Computed values

Nickel substituting for tantalum in A15 Ta3Sn (1 of 24 replaced) was studied in DFT-r2SCAN, where its substitution energy equals 0.31 eV.